Ge-H bond cleavage in GeH(SiH<sub>3</sub>)(OH)-H (SiGe cluster model) by aqueous OH⁻, 1 M etchant, 3 more waters treated explicitly, associative channel by ωB97M-V/SMD//B3LYP-D4 (remark: this method missed its lab check; the change with temperature is unreliable; rough, as its top isn't a saddle; ωB97M-V's barriers for Ge and SiGe are far above those from measured etch rates) → Δ‡G at 80 °C (greatest increase from the reactants or any preceding local minimum) 110.2 kJ/mol, log10(k<sub>Eyring</sub>/s⁻¹) per bond at 80 °C with 1 mol/L etchant -3.4
cleavage of the Ge–H bond in the SiGe cluster model Ge(SiH<sub>3</sub>)<sub>3</sub>–H by HF in aqueous solution, 1 M etchant, +3 explicit H2O, direct reaction, no adduct formed by ωB97M-V/SMD//B3LYP-D4 (remark: this method missed its lab check; the change with temperature is unreliable; ωB97M-V's barriers for Ge and SiGe are far above those from measured etch rates) → Δ‡G at 80 °C (greatest increase from the reactants or any preceding local minimum) 157.4 kJ/mol, log10(k<sub>Eyring</sub>/s⁻¹) per bond at 80 °C with 1 mol/L etchant -10.4
wet-etch step in which aqueous HF and H<sub>3</sub>O⁺ together break the Si-O bond of SiH<sub>3</sub>-OSiH<sub>3</sub> (a cluster representing HSQ), 3 additional explicit water molecules, 1 M preassociated etchant, associative pathway by ωB97M-V/SMD//B3LYP-D4 (remark: this method missed its lab check; the change with temperature is unreliable) → Δ‡G at 80 °C (greatest increase from the reactants or any preceding local minimum) 64.6 kJ/mol, log10 of the Eyring rate constant per bond (s⁻¹) at 80 °C and 1 M preassociated etchant 3.3
Si-Ge bond oxidation by H<sub>2</sub>O<sub>2</sub> + HF in water (SiGe, cluster model SiH<sub>2</sub>(GeH<sub>3</sub>)-GeH<sub>3</sub>), microsolvated by 3 additional waters, 1 M etchant with its components preassociated, oxidation in a single step by ωB97M-V/SMD//B3LYP-D4 (remark: this method missed its lab check; the change with temperature is unreliable; ωB97M-V's barriers for Ge and SiGe are far above those from measured etch rates) → Δ‡G at 80 °C (greatest increase from the reactants or any preceding local minimum) 142.7 kJ/mol, log10 of the Eyring rate constant per bond (s⁻¹) at 80 °C and 1 M preassociated etchant -8.2
aqueous cleavage of the Sb-O bond of Sb(OH)2-OSb(OH)2 (a cluster model of the native oxide of a III-V compound of Sb) by HF2⁻, 1 M etchant, 3 more waters treated explicitly, associative channel by ωB97M-V/SMD//B3LYP-D4 (remark: this method missed its lab check; the change with temperature is unreliable) → Δ‡G at 80 °C (greatest increase from the reactants or any preceding local minimum) 46.1 kJ/mol, log10(k<sub>Eyring</sub>/s⁻¹) per bond at 80 °C with 1 mol/L etchant 6.0
breaking of the Si–H bond in SiF<sub>3</sub>-H by aqueous HF<sub>2</sub>⁻, 1 M etchant, 3 more waters treated explicitly, associative channel by ωB97M-V/SMD//B3LYP-D4 (remark: this method missed its lab check; the change with temperature is unreliable; rough, as its top isn't a saddle) → Δ‡G at 80 °C (greatest increase from the reactants or any preceding local minimum) 37.9 kJ/mol, log10(k<sub>Eyring</sub>/s⁻¹) per bond at 80 °C with 1 mol/L etchant 7.3
aqueous cleavage of the Si-N bond of Si(OSi(OH)3)(OH)2-NHSiH3 (a cluster model of nitride with silica on it) by acid hydrolysis with H3O⁺, 1 M etchant, 3 more waters treated explicitly, associative channel by ωB97M-V/SMD//B3LYP-D4 (remark: this method missed its lab check; the change with temperature is unreliable; ωB97M-V's Si-N barriers are far below those from measured etch rates) → Δ‡G at 80 °C (greatest increase from the reactants or any preceding local minimum) 55.7 kJ/mol, log10(k<sub>Eyring</sub>/s⁻¹) per bond at 80 °C with 1 mol/L etchant 4.6, Δ‡G at 160 °C (greatest increase from the reactants or any preceding local minimum) 75.4 kJ/mol, log10(k<sub>Eyring</sub>/s⁻¹) per bond at 160 °C with 1 mol/L etchant 3.9
Si–O bond cleavage by aqueous F⁻ in Si(OH)<sub>3</sub>-OGe(OH)<sub>3</sub> (a cluster model of SiGe oxide), 1 M etchant, 3 more waters treated explicitly, associative channel by ωB97M-V/SMD//B3LYP-D4 (remark: this method missed its lab check; the change with temperature is unreliable) → Δ‡G at 80 °C (greatest increase from the reactants or any preceding local minimum) 64.1 kJ/mol, log10(k<sub>Eyring</sub>/s⁻¹) per bond at 80 °C with 1 mol/L etchant 3.4
aqueous cleavage of the Si-O bond of Si(OH)2-O in the ring Si(OH)2O(Si(OH)2O)3 (a cluster model of SiO2) by F⁻, 1 M etchant, 3 more waters treated explicitly, associative channel by ωB97M-V/SMD//B3LYP-D4 (remark: this method missed its lab check; the change with temperature is unreliable) → Δ‡G at 80 °C (greatest increase from the reactants or any preceding local minimum) 48.1 kJ/mol, log10(k<sub>Eyring</sub>/s⁻¹) per bond at 80 °C with 1 mol/L etchant 5.7
the aqueous cleavage of the Ge-Si bond of GeHF2-SiH3 (a cluster model of SiGe) by F⁻, 3 further explicit waters, etchant at 1 mol/L, associative path by ωB97M-V/SMD//B3LYP-D4 (remark: this method missed its lab check; the change with temperature is unreliable; B3LYP-D4 and ωB97M-V disagree, so the saddle may be misplaced; ωB97M-V's barriers for Ge and SiGe are far above those from measured etch rates) → Δ‡G at 80 °C (greatest increase from the reactants or any preceding local minimum) 156.5 kJ/mol, log10(k<sub>Eyring</sub>/s⁻¹) per bond at 80 °C with 1 mol/L etchant -10.3
aqueous Zr–N bond cleavage by H<sub>2</sub>O<sub>2</sub> (O–O bond intact) in the ZrF<sub>3</sub>-NHZr(OH)<sub>3</sub> cluster model of an oxidized zirconium nitride surface, explicit solvation by 3 further H2O, 1 mol dm⁻³ etchant, mechanism in which the metal first coordinates the new ligand by ωB97M-V/SMD//B3LYP-D4 (remark: this method missed its lab check; the change with temperature is unreliable; the metal has fewer neighbors than in many solids, so may react far more easily than its film; the metal may hold too few waters; ωB97M-V's barriers on metals are below measured ones; forms with a further bridge, which can be much lower, were left out) → Δ‡G at 80 °C (greatest increase from the reactants or any preceding local minimum) 52.7 kJ/mol, log10(k<sub>Eyring</sub>/s⁻¹) per bond at 80 °C with 1 mol/L etchant 5.1
aqueous oxidation of the Si-Si bond of Si(SiH3)(NH2)(OH)-SiH3 (a cluster model of silicon with nitrogen) by HO2⁻, with 3 extra water molecules treated explicitly, 1 mol L⁻¹ etchant, oxidation via a multistep mechanism by ωB97M-V/SMD//B3LYP-D4 (remark: this method missed its lab check; the change with temperature is unreliable) → Δ‡G at 80 °C (greatest increase from the reactants or any preceding local minimum) 31.2 kJ/mol, log10(k<sub>Eyring</sub>/s⁻¹) per bond at 80 °C with 1 mol/L etchant 8.3
the aqueous cleavage of the Si-O bond of Si(CH3)3-OSi(OH)3 (a cluster model of a silylated oxide or low-k film) by water (helped by H2SO4), 3 further explicit waters, etchant at 1 mol/L, its parts already together, direct path with no adduct by ωB97M-V/SMD//B3LYP-D4 (remark: this method missed its lab check; the change with temperature is unreliable) → Δ‡G at 80 °C (greatest increase from the reactants or any preceding local minimum) 93.2 kJ/mol, log10 of the Eyring rate constant per bond (s⁻¹) at 80 °C and 1 M preassociated etchant -0.9, Δ‡G at 160 °C (greatest increase from the reactants or any preceding local minimum) 108.2 kJ/mol, log10 of the Eyring rate constant per bond (s⁻¹) at 160 °C and 1 M preassociated etchant -0.1
HF-induced Si–N bond scission at the Si(OH)<sub>2</sub>-NH unit of the silicon nitride model ring Si(OH)<sub>2</sub>NH(SiH<sub>2</sub>NH) in water, 1 M etchant, +3 explicit H2O, direct reaction, no adduct formed by ωB97M-V/SMD//B3LYP-D4 (remark: this method missed its lab check; the change with temperature is unreliable; ωB97M-V's Si-N barriers are far below those from measured etch rates) → activation free energy at 80 °C (largest rise from the reactants or any earlier minimum, on or off the pathway) 52.8 kJ/mol, log10(k<sub>Eyring</sub>/s⁻¹) per bond at 80 °C with 1 mol/L etchant 5.1
Si–Si bond rupture in aqueous medium with F⁻ as the etching species (silicon represented by the cluster SiH<sub>2</sub>(OH)–SiF<sub>3</sub>), 1 M etchant, 3 more waters treated explicitly, associative channel by ωB97M-V/SMD//B3LYP-D4 (remark: this method missed its lab check; the change with temperature is unreliable) → Δ‡G at 80 °C (greatest increase from the reactants or any preceding local minimum) 36.0 kJ/mol, log10(k<sub>Eyring</sub>/s⁻¹) per bond at 80 °C with 1 mol/L etchant 7.5
EDA-assisted Si–Si hydrolysis step in aqueous silicon etching (cluster model Si(SiH<sub>3</sub>)(OH)<sub>2</sub>-SiH<sub>3</sub>), 1 M etchant, 3 more waters treated explicitly, associative channel by ωB97M-V/SMD//B3LYP-D4 (remark: this method missed its lab check; the change with temperature is unreliable) → Δ‡G at 80 °C (greatest increase from the reactants or any preceding local minimum) 64.1 kJ/mol, log10(k<sub>Eyring</sub>/s⁻¹) per bond at 80 °C with 1 mol/L etchant 3.4
cleavage of the Ga–P bond by HBr in water for the GaCl<sub>2</sub>(H<sub>2</sub>O)-PH<sub>2</sub> cluster model of GaP, 3 extra explicit H2O, [preassociated etchant] = 1 M, via initial coordination of the entering group to the metal by ωB97M-V/SMD//B3LYP-D4 (remark: this method missed its lab check; the change with temperature is unreliable; the metal has fewer neighbors than in many solids, so may react far more easily than its film; the metal may hold too few waters; ωB97M-V's barriers on metals are below measured ones) → Δ‡G at 80 °C (greatest increase from the reactants or any preceding local minimum) 53.1 kJ/mol, log10 of the Eyring rate constant per bond (s⁻¹) at 80 °C and 1 M preassociated etchant 5.0
oxidation of the Ge–Si bond in the SiGe cluster model GeH<sub>2</sub>(SiH<sub>3</sub>)-SiH<sub>3</sub> by ClO⁻ in water, concerted oxidation with 3 additional explicit waters, etchant concentration 1 mol L⁻¹ by ωB97M-V/SMD//B3LYP-D4 (remark: this method missed its lab check; the change with temperature is unreliable; ωB97M-V's barriers for Ge and SiGe are far above those from measured etch rates) → Δ‡G at 80 °C (greatest increase from the reactants or any preceding local minimum) 67.6 kJ/mol, log10(k<sub>Eyring</sub>/s⁻¹) per bond at 80 °C with 1 mol/L etchant 2.9
cleavage of the Mo–O bond by aqueous OH⁻ in the MoO<sub>2</sub>(OH)-OMoO<sub>2</sub>OH cluster model of MoO<sub>3</sub>, 3 additional explicit water molecules, 1 M etchant, hydrolysis by ωB97M-V/SMD//B3LYP-D4 (remark: this method missed its lab check; the change with temperature is unreliable; the metal has fewer neighbors than in many solids, so may react far more easily than its film; the metal may hold too few waters; ωB97M-V's barriers on metals are below measured ones; forms with a further bridge, which can be much lower, were left out) → Δ‡G at 80 °C (greatest increase from the reactants or any preceding local minimum) 24.1 kJ/mol, log10(k<sub>Eyring</sub>/s⁻¹) per bond at 80 °C with 1 mol/L etchant 9.3
aqueous cleavage of the Al-O bond of Al(OH)2(H2O)-OSi(OH)3 (a cluster model of a silicate of Al) by HO2⁻ (keeping its O-O bond), explicit solvation by 3 further H2O, 1 mol dm⁻³ etchant, mechanism in which the metal first coordinates the new ligand by ωB97M-V/SMD//B3LYP-D4 (remark: this method missed its lab check; the change with temperature is unreliable; the metal has fewer neighbors than in many solids, so may react far more easily than its film; the metal may hold too few waters; ωB97M-V's barriers on metals are below measured ones; forms with a further bridge, which can be much lower, were left out) → Δ‡G at 80 °C (greatest increase from the reactants or any preceding local minimum) 72.0 kJ/mol, log10(k<sub>Eyring</sub>/s⁻¹) per bond at 80 °C with 1 mol/L etchant 2.2
the aqueous cleavage of the Si-Si bond of Si(OH)-Si under the dimer of a nine-atom cage cut from Si(100) and capped with H (a cluster model of silicon) by water, 3 further explicit waters, in pure water, direct path with no adduct by ωB97M-V/SMD//B3LYP-D4 (remark: this method missed its lab check; the change with temperature is unreliable) → Δ‡G at 80 °C (greatest increase from the reactants or any preceding local minimum) 100.4 kJ/mol, log₁₀(k<sub>TST</sub>/s⁻¹) per bond (pure H₂O, 80 °C) -2.0, Δ‡G at 160 °C (greatest increase from the reactants or any preceding local minimum) 114.7 kJ/mol, log₁₀(k<sub>TST</sub>/s⁻¹) per bond (pure H₂O, 160 °C) -0.9
Si–Si bond cleavage by water in the Si cluster model Si(SiH<sub>3</sub>)<sub>2</sub>(OH)-SiH<sub>3</sub> in the aqueous phase, 4 additional explicit water molecules, pure water, associative mechanism by ωB97M-V/SMD//B3LYP-D4 (remark: this method missed its lab check; the change with temperature is unreliable) → Δ‡G at 80 °C (greatest increase from the reactants or any preceding local minimum) 112.1 kJ/mol, log₁₀(k<sub>TST</sub>/s⁻¹) per bond (pure H₂O, 80 °C) -3.7, Δ‡G at 160 °C (greatest increase from the reactants or any preceding local minimum) 126.7 kJ/mol, log₁₀(k<sub>TST</sub>/s⁻¹) per bond (pure H₂O, 160 °C) -2.3
aqueous-phase reaction of OH⁻ with Si(OH)<sub>3</sub>-SiH<sub>3</sub> (Si cluster model) that breaks the Si-Si bond, 1 further explicit water, etchant at 1 mol/L, associative path by ωB97M-V/SMD//B3LYP-D4 (remark: this method missed its lab check; the change with temperature is unreliable; with so few waters the separated reactants lie too high, so the etchant seems too reactive) → Δ‡G at 80 °C (greatest increase from the reactants or any preceding local minimum) 47.1 kJ/mol, log10(k<sub>Eyring</sub>/s⁻¹) per bond at 80 °C with 1 mol/L etchant 5.9
Ge-Ge bond oxidation by HO<sub>2</sub>⁻ in water (Ge cluster model GeH(OH)<sub>2</sub>-GeH<sub>3</sub>), with 3 extra water molecules treated explicitly, 1 mol L⁻¹ etchant, oxidation via a multistep mechanism by ωB97M-V/SMD//B3LYP-D4 (remark: this method missed its lab check; the change with temperature is unreliable; probably too high, as this functional overestimates saddles with a long O-O bond; ωB97M-V's barriers for Ge and SiGe are far above those from measured etch rates) → Δ‡G at 80 °C (greatest increase from the reactants or any preceding local minimum) 94.3 kJ/mol, log10(k<sub>Eyring</sub>/s⁻¹) per bond at 80 °C with 1 mol/L etchant -1.1